DFT results

BiInSe2Te (space group R3m)
functional: PBEsol+D3
remark: doubtful
hole effective mass (harmonic mean over directions): 0.349 m_0